Within r2SCAN+rVV10, (TiO2)0.817(La2O3)0.183 glass (remark: a learned potential made the glass) is found to have a material density of 4.846 g cm⁻³, a Young's modulus of 100 GPa, an avg. CN of cations of 6.29, an average nearest-neighbor bond length of 2.167 Å and a ΔEf of -3.51 eV per atom.

(SiO2)0.56(MgO)0.44 glass was studied in DFT (r2SCAN) (remark: a learned potential made the glass), where its static dielectric constant equals 6.70.